First-principles data

rVV10 predicts that Sb on the Bi site (site 1 of 2) in SiBi$_4$Te$_7$ in No. 164 (on 1 of 16 sublattice sites) has a substitution energy of 0.23 eV.
hybrid DFT (HSE06) gives Cu on the Mg site (site 2 of 3) in Mg$_9$Ca$_2$Ba in No. 12 (on 1 of 27 sublattice sites) (remark: doubtful: it includes the strain energy of another functional's geometry) a substitution energy of 0.29 eV.
SevenNet-l3i5 (machine-learned potential) predicts that Al on the Cd site in copper cadmium germanium selenide in No. 7 (on 1 of 4 sublattice sites) has a substitution energy of -0.58 eV.
DFT-PBEsol predicts that Y on the Sr site (15-fold site) in Al$_2$Cu$_4$Sr$_3$ in No. 12 (on 1 of 9 sublattice sites) has a substitution energy of -0.38 eV.
MACE-MPA-0 (machine-learned potential) predicts that C substituting for N (next to 3 Ta and 3 Ti) in Ti3TaAl2N2 in P3m1 (1 in 8) has a substitution energy of 1.16 eV.
DFT (LDA) gives Be on the Ga site in hexagonal gallium(III) nitride (on 1 of 18 sublattice sites) (remark: doubtful: it includes the strain energy of another functional's geometry) a substitution energy of 1.16 eV.
DFT (r2SCAN) gives Pd on the Nb site in A15 Nb$_3$Si in No. 223 (on 1 of 24 sublattice sites) a substitution energy of -0.61 eV.
DFT (r2SCAN) predicts that In on the Mg site in ZnTiMg in No. 129 (on 1 of 8 sublattice sites) has a substitution energy of -0.01 eV.